Simulation summary

crystal; case; theory; remark; result
near-interface Ga vacancy, HfO2 on (0001) GaN; GaN (000-1) N-face against HfO2, interface 2, 4.2 Å into GaN, site bonded to 4 N; HSE; "one site in one model; a metastable level; the defect moves or rebonds away from this site; this method missed its lab check; includes rebonding"; "defect level above the GaN VBM for a change of charge from +2 to +1 with atoms frozen in the initial-state geometry 2.89 eV; energy gained by relaxing the defect in charge state +1 from the geometry of charge state +2 1.41 eV; defect level above the GaN VBM for a change of charge from +1 to +2 with atoms frozen in the initial-state geometry 0.20 eV; energy gained by relaxing the defect in charge state +2 from the geometry of charge state +1 1.29 eV; mass-weighted atomic displacement on charge capture or emission, ΔQ (+2/+1) 19.1 amu^½ Å"
a Ga vacancy near the interface of pseudomorphic Al0.25Ga0.75N on GaN(0001); 1.6 Å into the GaN from interface 2, the N face, (000-1), of GaN against Al0.25Ga0.75N, at a site bonded to 4 N; HSE; "one site in one model; a metastable level; a broken-symmetry spin state; this method missed its lab check"; "defect level above the GaN VBM for a change of charge from +1 to 0 with atoms frozen in the initial-state geometry 1.07 eV; energy gained by relaxing the defect in charge state 0 from the geometry of charge state +1 0.36 eV; defect level above the GaN VBM for a change of charge from 0 to +1 with atoms frozen in the initial-state geometry 0.36 eV; energy gained by relaxing the defect in charge state +1 from the geometry of charge state 0 0.35 eV; mass-weighted atomic displacement on charge capture or emission, ΔQ (+1/0) 1.5 amu^½ Å"
near-interface O interstitial at Al2O3 on GaN(0001); 3.8 Å into the amorphous Al2O3 from interface 1, the Ga face, (0001), of GaN against Al2O3, bonded to 2 Al + 1 Ga at charge 0, bonded to 2 Al + 1 Ga at charge -2; HSE; "one site in one model; a metastable level; includes a wider rearrangement of the stack; the defect moves or rebonds away from this site; this method missed its lab check; includes rebonding"; "defect level above the GaN VBM for a change of charge from -1 to -2 with atoms frozen in the initial-state geometry 3.20 eV; energy gained by relaxing the defect in charge state -2 from the geometry of charge state -1 2.63 eV; mass-weighted atomic displacement on charge capture or emission, ΔQ (-1/-2) 8.4 amu^½ Å"